Simulation summary

Q: What does LAK with a full core hole on r2SCAN geometries give for an O atom (of a hydroxyl; neighbours Ga at 1.96 Å (which has 4 O), In at 2.20 Å (6 O), In at 2.49 Å (6 O); H at 0.982 Å; 0.98 Å from the defect) at interstitial H (charge +1; as a hydroxyl; nearest metals Zn at 2.4 Å, Ga at 2.5 Å, Ga at 2.6 Å, In at 2.8 Å and In at 3.0 Å) in reduced-density amorphous InGaZnO$_4$ (ρ = 4.75 g cm⁻³) (smeared by 1 eV, energy axis anchored to the peak position measured for ZnO) (remark: such values missed their lab check; a learned potential made the glass; includes a lasting rearrangement of the glass)?
A: The O K-edge XANES onset energy at σ = 0.25 Mb is 533.50 eV, the spectral centroid E$_c$ of the oxygen K-edge absorption in the range 528 to 548 eV is 539.48 eV and the energy position E$_{max}$ of the only O K-edge XAS maximum is 537.9 eV.

Task: estimate the r2SCAN with half a core hole result for a random O atom in amorphous multicomponent oxide with In, Ga and Zn cations in a mole ratio of 3:2:1 (defectless) (remark: such values missed their lab check; a learned potential made the glass).
Answer: onset energy E$_{onset}$ of the O K absorption edge at 0.25 Mb (average of 64 site values, 1 eV broadening, calibrated against the measured ZnO peak) 531.88 eV, lowest site-resolved O K-edge NEXAFS onset (64 sites, threshold of 0.25 Mb, spectra broadened by 1 eV and calibrated to the experimental peak of ZnO) 530.58 eV, highest O K-edge XAS onset energy among 64 sites (at a cross section of 0.25 Mb, broadened by 1 eV, aligned to the experimental ZnO peak) 532.86 eV, spread (1 s.d.) of the X-ray absorption onset at the oxygen K edge among 64 sites 0.52 eV, O K-edge absorption onset averaged over the 16 sites bonded to 2 In and 1 Ga (0.25 Mb threshold, 1 eV broadening, calibrated to the measured ZnO peak) 531.78 eV and O K-edge absorption onset averaged over the 6 sites bonded to 2 In and 2 Ga (0.25 Mb threshold, 1 eV broadening, calibrated to the measured ZnO peak) 532.24 eV